First-principles data

[r²SCAN] rhombohedral La2Th3Ge5 in R-3m: net magnetization = 0.00 μB per atom
[r2SCAN+rVV10] monoclinic CsRb3Cd4Cl12 in Pm, (100) surface plane: surface energy per unit area = 0.35 J m-2